Computed values

Crystal  Space group  System  Functional  Remark  Result
the gas-phase dissociation NbFCl2 → NbCl2 + F  -  -  CCSD(T)//ωB97X-D3(BJ)  not checked against measurements  bond dissociation energy (BDE) at 0 K 5.81 eV
Ti3SiC2  P63/mmc  Al on Ti's site, the lowest of the inequivalent sites  optB86b-vdW on r2SCAN geometries  not checked against measurements  solution energy of Al relative to bulk Al and bulk Ti 2.27 eV
bare W(110)  -  reaction [C6H4N3]H* + Hf(NMe2)4 → [C6H4N3]Hf(NMe2)3* + HNMe2 (Hf(NMe2)4 = tetrakis(dimethylamido)hafnium) at a full inhibitor layer of benzotriazole (bound by benzotriazole → C6H5N3*; 2.0 per nm²), 1.48 nm² cell, gas at 10 Pa  transition-state theory on optB88-vdW//r2SCAN+rVV10  not checked against measurements; with estimated vibrations  log10 of net reaction events per site per second at 150 °C, disregarding competing reactions 4.0; log10 of net reaction events per site per second at 250 °C, disregarding competing reactions 2.3; log10 of net reaction events per site per second at 350 °C, disregarding competing reactions 0.9
a-InGaZnO₄ (low density, 4.75 g/cc)  -  O atom (neighbours Ga at 1.91 Å (which has 3 O), Zn at 1.95 Å (3 O), Zn at 1.97 Å (4 O), In at 2.35 Å (5 O); 2.85 Å from the defect) at an O vacancy (charge +1; the missing O was bonded to 1 In, 2 Ga and 1 Zn; nearest metals Ga at 1.9 Å, Ga at 2.1 Å, In at 2.3 Å, Zn at 2.5 Å and Ga at 2.9 Å)  LAK on r2SCAN geometries  a learned potential made the glass; this form is never the stable one in HSE06  atomic s spin population ρs in the PAW sphere 0.010 electrons; p-projected spin density integrated over the atomic PAW sphere 0.039 electrons
AlBrCl* -> AlCl* + Br* on γ-TiAl(110) with Al termination  -  -  optB88-vdW//rev-vdW-DF2  this method puts whole depositions too far uphill  ΔE of reaction with adsorbates at infinite separation 0.20 eV
gas-phase negative ion formation via e⁻ + GeHF₃ → GeHF₂⁻ + F  -  -  ωB97M-V//ωB97X-D3(BJ)  not checked against measurements  Eth (thermochemical, 0 K) 2.74 eV
free-standing (100)-oriented anatase TiO₂ film (I41/amd, 8 cation layers thick)  -  2×1 cell, with 2 × (O replaced by 2 F) on each face per 72 Å² cell  r2SCAN+rVV10  not checked against measurements  mean bond length of surface oxygen with 3 cation neighbours 1.97 angstrom; mean net Bader charge of surface O coordinated to 3 metal atoms -1.20 e
polar orthorhombic (Pca21) Hf₀.₅Zr₀.₅O₂ with Er on 12.5% of the cation sites and compensating vacancies on 3.12% of the O sites  -  stress-free, one quasi-random Hf14Zr14Er4O62 cell, single domain, axis 1 the long one and 3 along the polarization as counted from fluorite  LDA  not checked against measurements; functionals disagree widely  piezoelectric tensor component d33 -1.9 pm/V; effective d33,f of a film clamped by its substrate, along c -1.79 pm/V
a 5-layer stack of WS2 in AbA BcB CaC AcA BaB stacking  -  sites lettered from the bottom, anions in capitals  r2SCAN+rVV10  not checked against measurements  E_CBM(0.53 Γ→K) − E_vac (top side) -4.045 eV; share of the CBM partial charge density in layer 1 from the bottom 18 %; share of the CBM partial charge density in layer 2 from the bottom 30 %; share of the CBM partial charge density in layer 3 from the bottom 27 %; share of the CBM partial charge density in layer 4 from the bottom 18 %; share of the CBM partial charge density in layer 5 from the bottom 7 %
tetragonal PdBi₂  -  -  PBEsol + Boltzmann transport with electron-phonon scattering  the same calculation in r2SCAN missed its lab check on Hall coefficients for a constant mean free path; without dispersion, so weakly bound layers or chains may lie too far apart; the lattice has imaginary phonons at 295 K in one or more functionals  ordinary Hall coefficient for B ∥ a and ωcτ ≪ 1 at 295 K (RH < 0 for electrons) -0.509 ×10⁻¹⁰ m³/C; low-field ordinary RH (295 K, H ∥ c) -1.72 ×10⁻¹⁰ m³/C; direction-averaged ordinary low-field Hall coefficient RH at 295 K (negative for electrons) -0.913 ×10⁻¹⁰ m³/C; lattice-scattering-limited Hall mobility at 295 K based on averages over directions 3.7 cm²/(V s)
gaseous Ni(PF3)  -  name: (trifluorophosphine)nickel  binary-encounter-Bethe (BEB) theory on Hartree-Fock orbitals with an ωB97M-V threshold  not checked against measurements; its ionization threshold is unsure; Hartree-Fock's electronic state may differ from DFT's  total electron-impact ionization cross section at 50 eV 7.27 Å²; total electron-impact ionization cross section at 70 eV 8.49 Å²; total electron-impact ionization cross section at 100 eV 9.14 Å²; total electron-impact ionization cross section at 200 eV 8.66 Å²; total electron-impact ionization cross section at 500 eV 6.01 Å²; total electron-impact ionization cross section at 1000 eV 3.93 Å²
amorphous Si3N4 with 4.3 NH2 and 4.3 NH per nm²  -  phenol adsorbed, 1.16 nm² cell  r2SCAN+rVV10  one patch of a glass that a learned potential made; the slab has a lower form  closest H···N contact, H of the molecule to N of the surface 1.67 angstrom; closest O···H contact, O of the molecule to H of the surface 2.20 angstrom; maximum fractional increase in the molecule's O-H bond length upon adsorption 5 %; net Bader charge of the adsorbed molecule -0.07 e
Si on Se's site in free-standing monolayer InSe  -  -  HSE06  such values missed their lab check  ε(+/0) − Ev 0.30 eV; Ec − ε(+/0) 1.97 eV; vacuum-aligned ε(+1/0) -6.13 eV; ε(0/−) − Ev 1.82 eV; Ec − ε(0/−) 0.45 eV; vacuum-aligned ε(0/-1) -4.61 eV
SiF₃-N(SiH₃)₂ cluster model of silicon nitride at the third transition state of HF-mediated Si–N bond hydrolysis in water  -  3 further explicit waters, etchant at 1 mol/L, associative path; at this point: Si-O forms  ωB97M-V/SMD//B3LYP-D4  -  Si–N(leaving group) Wiberg bond index 0.47; central Si atomic charge (IAO) 2.04 e; charge of the departing N atom in the intrinsic atomic orbital basis -1.11 e; forming-bond Si–O Wiberg index 0.05
Si-doped antipolar orthorhombic Pbca Hf₀.₅Zr₀.₅O₂ with 6.25% of the cation sites occupied by Si  -  clamped to the polar phase's (111) plane at +2% biaxial strain, in its own lowest orientation, one quasi-random Hf15Zr15Si2O64 cell  PBEsol  not checked against measurements  calculated VBM–CBM gap (counting any defect levels) 3.54 eV
CCCHCHCHCC* → CHCHCC* + CHCC* on Mo(110)  -  -  optB88-vdW//rev-vdW-DF2  not checked against measurements  ΔE of reaction with adsorbates at infinite separation -0.07 eV